[r2SCAN] tetragonal Al₂CoSiTh [I4mm]: magnetic moment per atom = 0.00 μB/atom
[r2SCAN] orthorhombic At₄InK [I222]: magnetic moment per atom = 0.00 μB/atom
[r2SCAN] Sr2NiFeN2 [P42/mnm]: magnetic moment per atom = 0.00 μB/atom
[HSE06] monoclinic vanadium tribromide [C2/c]: magnetic moment per atom = 0.00 μB/atom
[r2SCAN+rVV10] tetragonal AsBi₂Li₅Yb₂ [I4mm]: magnetic moment per atom = 0.00 μB/atom
[r2SCAN] cubic BiMgRhRu [F4̄3m]: magnetic moment per atom = 0.00 μB/atom
[r2SCAN+rVV10] Ti3C2O2 [P-3m1]: magnetic moment per atom = 0.00 μB/atom
[HSE06+D3] tetragonal BrI₄La₂Rb [I4/mcm]: magnetic moment per atom = 0.00 μB/atom
[PBE] cubic IrMg₂Sn₂ [Pn3̄m]: magnetic moment per atom = 0.00 μB/atom
[r2SCAN] BaMg5Pb3 [Cmcm]: magnetic moment per atom = 0.00 μB/atom
[PBE] tetragonal Au₂Mg₅P₄ [P4̄2m]: magnetic moment per atom = 0.00 μB/atom
[r2SCAN] hexagonal B₆GdScTi [P6mm]: magnetic moment per atom = 0.82 μB/atom
[r2SCAN] GdCoGa5 [P4/mmm]: magnetic moment per atom = 0.00 μB/atom
[r2SCAN] Ra2SiO4 [P3m1]: magnetic moment per atom = 0.00 μB/atom
[r2SCAN+rVV10] orthorhombic RbOH·H₂O [Cmc2₁]: magnetic moment per atom = 0.00 μB/atom
[r2SCAN+U] monoclinic ferric fluoride [P2₁]: magnetic moment per atom = 0.00 μB/atom
[HSE06] orthorhombic Ca₂CdSb₂ [Cmc2₁]: magnetic moment per atom = 0.00 μB/atom
[r2SCAN] hexagonal EuH₃Ni₂Pt₃ [P6mm]: magnetic moment per atom = 0.70 μB/atom
[PBE+D3] trigonal disilver carbonate [P3]: magnetic moment per atom = 0.00 μB/atom
[PBE] tetragonal dizirconium silicide [I4/mcm]: magnetic moment per atom = 0.00 μB/atom
[r2SCAN] K2PtCl6-type rubidium hexachlorotellurate(IV): magnetic moment per atom = 0.00 μB/atom
[r2SCAN] orthorhombic CoCuKS₂ [Cccm]: magnetic moment per atom = 0.00 μB/atom
[r2SCAN] T2-molybdenum borosilicide: magnetic moment per atom = 0.00 μB/atom
[r2SCAN+rVV10] rhombohedral Li₂P₄Th₃ [R3̄m]: magnetic moment per atom = 0.00 μB/atom
[PBEsol] orthorhombic Fe₂MgP₂ [Pbcm]: magnetic moment per atom = 0.00 μB/atom
[r2SCAN+U] HgUF6 [P42/m] (remark: the magnetic order is undecided): magnetic moment per atom = 0.25 μB/atom
[rev-vdW-DF2] monoclinic Br₅Cl₃K₂Mo₂ [C2]: magnetic moment per atom = 0.00 μB/atom
[r2SCAN] monoclinic BaLi₃Na [Cm]: magnetic moment per atom = 0.00 μB/atom
[HSE06+D3] cubic tungsten(III) fluoride [Pm3̄m]: magnetic moment per atom = 0.00 μB/atom
[r2SCAN+U] orthorhombic F₆Na₂U [Fddd] (remark: the magnetic order is undecided): magnetic moment per atom = 0.22 μB/atom
[r2SCAN] tetragonal Cl₅RbSn₂ [I4/mcm]: magnetic moment per atom = 0.00 μB/atom
[r2SCAN] monoclinic Co₂Mn₂O₃S [C2]: magnetic moment per atom = 0.50 μB/atom